interstitial H near the interface of Al2O3 on In0.5Ga0.5As(110), 0.3 Å into the amorphous Al2O3 from interface 2, the lower (110) face of In0.5Ga0.5As against Al2O3, bonded to 1 As at charge +1, bonded to 1 As at charge -1 by TASK (remark: one site in one model; the same calculation in HSE06 missed its lab check) -> E(+1/0) − EV, with EV of In0.5Ga0.5As 0.39 eV